{"formula": "Zr4HCl4", "sg": "R3m", "xc": "DFT (r2SCAN)", "solar-weighted absorptance of a planar surface [%]": 65, "−ε′/ε″ (633 nm)": 0.00, "power reflection coefficient at 633 nm [%]": 31, "633 nm reflectivity contrast between light polarizations [points]": 3}
{"formula": "SrPdIn4", "sg": "Cmcm", "xc": "DFT (r2SCAN)", "solar-weighted absorptance of a planar surface [%]": 28, "−ε′/ε″ (300 nm)": 0.75, "power reflection coefficient at 300 nm [%]": 56, "T_vis (daylight, 10 nm thick film) [%]": 24}